{"compound": "hydroxylated rutile SnO2(110) with 4.7 on-top OH and 4.7 bridging OH per square nanometre", "system": "reaction O-H* + O-InMe2* → (O)2InMe* + CH4 (later ligand exchange; following O-H* + InMe3 → O-InMe2* + CH4; the grafted In is bonded to one O and one OH of the surface), 1.29 nm² cell", "method": "transition-state theory on r2SCAN+rVV10", "remark": "this method missed its lab check on barriers; sensitive to the slab's thickness", "decadic logarithm of the kinetic constant for passing over the barrier, k in s⁻¹, at 100 °C": -0.1, "decadic logarithm of the kinetic constant for passing over the barrier, k in s⁻¹, at 200 °C": 2.8, "decadic logarithm of the kinetic constant for passing over the barrier, k in s⁻¹, at 300 °C": 4.6, "decadic logarithm of the kinetic constant for passing over the barrier, k in s⁻¹, at 400 °C": 5.9}
{"compound": "hydroxylated wz-ZnO(0001) with 5.6 bridging OH per nm²", "system": "reaction O-H* + Sn(iPr)(NMe2)3 → O-Sn(iPr)(NMe2)2* + HNMe2 (first ligand exchange), 1.08 nm² cell", "method": "transition-state theory on HSE06-D3(BJ)//r2SCAN+rVV10", "remark": "r2SCAN+rVV10 missed its lab check on barriers; the polar slab has an unscreened field; the products lie above the transition state", "log10 k (s⁻¹) for barrier crossing from the adsorbed state, 100 °C": 11.8, "log10 k (s⁻¹) for barrier crossing from the adsorbed state, 200 °C": 12.0}